Task: estimate the optB88-vdW//rev-vdW-DF2 result for the decomposition of surface-bound POF$_3$ to surface-bound PF$_2$O and fluorine adatom on Ir(111) (remark: the same calculation in rev-vdW-DF2 missed its lab check).
Answer: E$_{TS}$ − E$_{IS}$, with the adsorbed reactant as initial state 0.36 eV and energy of the activated complex relative to the reactant in the gas phase -0.06 eV

Task: estimate the RPBE//rev-vdW-DF2 result for the decomposition of surface-bound NH$_2$NH to surface-bound NHNH and hydrogen adatom on Rh(111).
Answer: E$_{TS}$ − E$_{IS}$, with the adsorbed reactant as initial state 1.11 eV

Q: What does r2SCAN+rVV10//rev-vdW-DF2 give for cyclo[C(C(C)(CH))CHCHC(CH$_2$)CHCH]_ad → cyclo[C(C(C)$_2$)CHCHC(CH$_2$)CHCH]_ad + H_ad on the (0001) surface of Ru (remark: the same calculation in rev-vdW-DF2 missed its lab check)?
A: The E$_{TS}$ − E$_{IS}$, with the adsorbed reactant as initial state is 0.47 eV.

Task: estimate the r2SCAN+rVV10//rev-vdW-DF2 result for the decomposition of surface-bound Mo(CH$_2$CHCH$_2$) to surface-bound Mo(CH$_2$CCH$_2$) and hydrogen adatom on Mo(321) (remark: the same calculation in rev-vdW-DF2 missed its lab check).
Answer: E$_{TS}$ − E$_{IS}$, with the adsorbed reactant as initial state 0.82 eV

Task: estimate the RPBE//rev-vdW-DF2 result for AlBr$_2$Cl* → AlBrCl* + Br* on the Al-terminated Al$_3$Ta(110) surface.
Answer: E$_{TS}$ − E$_{IS}$, with the adsorbed reactant as initial state 0.33 eV and energy of the activated complex relative to the reactant in the gas phase -1.14 eV

Task: estimate the rev-vdW-DF2 result for the decomposition of surface-bound BH$_2$Cl to surface-bound BHCl and hydrogen adatom on W(110) (remark: this method missed its lab check).
Answer: E$_{TS}$ − E$_{IS}$, with the adsorbed reactant as initial state 0.47 eV and energy of the activated complex relative to the reactant in the gas phase -2.40 eV

Q: What does RPBE//rev-vdW-DF2 give for the elementary step *SiI$_3$OC(CH$_3$)(CHC(CH$_3$)(O)) → *acac + *SiI$_3$ over IrSi(011) (Si-terminated, cell with b < a < c) (acac: acetylacetonate) (remark: a lower, chelated state may have been missed; only an estimate, as no saddle converged; further bonds break past the saddle)?
A: The E$_{TS}$ − E$_{IS}$, with the adsorbed reactant as initial state is 0.98 eV.

Task: estimate the optB88-vdW//rev-vdW-DF2 result for the decomposition of surface-bound NHN to surface-bound N$_2$ and hydrogen adatom on Cu(111) (remark: the same calculation in rev-vdW-DF2 missed its lab check; the saddle is mainly another motion than the bond's breaking).
Answer: E$_{TS}$ − E$_{IS}$, with the adsorbed reactant as initial state 0.43 eV

Task: estimate the optB88-vdW//rev-vdW-DF2 result for SiFCH3(ads) → SiCH3(ads) + F(ads) on NiSi(111) with mixed Ni/Si termination (remark: the same calculation in rev-vdW-DF2 missed its lab check).
Answer: E$_{TS}$ − E$_{IS}$, with the adsorbed reactant as initial state 0.52 eV

Q: What does r2SCAN+rVV10//rev-vdW-DF2 give for the reaction Al(C2H5)Cl2* → AlCl2* + C2H5* on Al/Co-terminated CoAl(110) (remark: the same calculation in rev-vdW-DF2 missed its lab check; the slab's lower magnetic state isn't used)?
A: The E$_{TS}$ − E$_{IS}$, with the adsorbed reactant as initial state is 0.21 eV and the energy of the activated complex relative to the reactant in the gas phase is -1.78 eV.

Task: estimate the optB88-vdW//rev-vdW-DF2 result for Mo(HF)NF$_4$* dissociation to MoNF$_4$* + HF* on β-Mo$_2$N(001) (Mo/N termination) (remark: the same calculation in rev-vdW-DF2 missed its lab check).
Answer: E$_{TS}$ − E$_{IS}$, with the adsorbed reactant as initial state 0.27 eV

Q: What does RPBE//rev-vdW-DF2 give for the decomposition of surface-bound CH$_3$NH to surface-bound CH$_3$N and hydrogen adatom on Ni(111)?
A: The E$_{TS}$ − E$_{IS}$, with the adsorbed reactant as initial state is 0.70 eV.